According to LAK on r2SCAN geometries, an O atom (bonded to 3 In; 2.55 Å from the defect) at interstitial H (charge -1; as a hydroxyl; nearest metals Zn at 2.3 Å, Zn at 2.6 Å, In at 2.9 Å, In at 3.0 Å and In at 3.3 Å) in a-InGaZnO4 (low density, 5.24 g/cc) (remark: such values missed their lab check; a learned potential made the glass; metals trap two of the electrons, and in HSE06 such forms are almost never as stable as charge +1; the sign means little, as η is near 1) has a C_Q (e²qQ/h) of ¹⁷O of -4.21 MHz.
According to LAK on r2SCAN geometries, an O atom (bonded to 2 In and 2 Ga; 3.73 Å from the defect) at interstitial H (charge +1; as a hydroxyl; nearest metals In at 2.6 Å, In at 2.7 Å, In at 2.7 Å, In at 3.0 Å and Ga at 3.0 Å) in a-InGaO (In:Ga = 1:1) (remark: such values missed their lab check; a learned potential made the glass; includes a lasting rearrangement of the glass) has a C_Q (e²qQ/h) of ¹⁷O of 2.50 MHz.